Simulation summary

- Al1 Ca2 O6 Ta1 in I4/m, #87, under uniaxial strain of -1% in the [100] direction: HSE06@PBE calculated band gap 5.97 eV